DFT results

[r2SCAN+rVV10] MgNaSb (P4/nmm): root-mean-square displacement of Na along one axis at 0 K = 0.083 Å, root-mean-square displacement of Mg along one axis at 0 K = 0.060 Å, root-mean-square displacement of Sb along one axis at 0 K = 0.041 Å
[HSE06 + SOC] La3RhO6 (R-3), holes (remark: The holes are so heavy that they may hop rather than move in bands, which the calculation assumes): S (900 K, doping 1e+18 cm⁻³) = 810 uV/K, S (900 K, doping 1e+19 cm⁻³) = 612 uV/K, S (900 K, doping 1e+20 cm⁻³) = 414 uV/K, S (900 K, doping 1e+21 cm⁻³) = 217 uV/K
[r2SCAN] Na2CuP (Cmcm): mean longitudinal optical phonon energy = 27 meV
[r2SCAN] O11Pr2Te4 (C2/c), temp. 300 K: lattice component of thermal conductivity (κ_l) = 1.9 W/(m·K), isotopically pure lattice thermal conductivity = 1.9 W/(m·K), κ_L at 100 nm grain size = 1.5 W/(m·K), thermal diffusivity of the lattice = 0.92 mm²/s, C_V/V = 2.10 MJ/(m³ K), heat-capacity-weighted anharmonic linewidth (% of frequency) = 2.7
[r2SCAN + SOC] Al2Si4O10(O2) (P-1), electrons (remark: The electrons are so heavy that they may hop rather than move in bands, which the calculation assumes): S (300 K, doping 1e+18 cm⁻³) = -694 uV/K, S (300 K, doping 1e+19 cm⁻³) = -496 uV/K, S (300 K, doping 1e+20 cm⁻³) = -299 uV/K, S (300 K, doping 1e+21 cm⁻³) = -107 uV/K
[r2SCAN] rhombohedral gadolinium oxide fluoride: mean on-site interatomic force constant (IFC) for Gd = 227 N/m, mean on-site interatomic force constant (IFC) for O = 171 N/m, mean on-site interatomic force constant (IFC) for F = 92 N/m
[r2SCAN] GdHO5S (P2_1/c), temp. 300 K: a-axis κ_ph within one 100 nm crystallite = 2.3 W/(m·K), single-grain lattice thermal conductivity κ_l (b axis, 100 nm grain) = 1.6 W/(m·K), lattice thermal conductivity κ_L of an individual 100 nm crystallite along the c axis = 1.8 W/(m·K)
[PBEsol + SOC] tetragonal hafnium(II) hydride: electron-phonon resistivity at 300 K = 15.0 μΩ·cm